Calculated properties

At the GW (G₀W₀@PBE) level, InGaAl2O6 [R3] (+2.4% biaxial strain in the (0001) plane) shows a calculated minimum vertical band gap of 4.406 eV.

According to revPBE+D3, In$_{2}$Ga$_{6}$Se$_{5}$S$_{3}$ [P3m1] (-2.25% biaxial strain in the (0001) plane) has a calculated minimum vertical band gap of 1.243 eV.

According to HSEsol, a sheet of CuAlTe2 has a calculated minimum vertical band gap of 1.996 eV.

According to LDA, Pb$_{3}$ZrTi$_{2}$O$_{9}$ [P4mm] (-0.5% uniaxial strain along [001]) has a calculated minimum vertical band gap of 1.756 eV.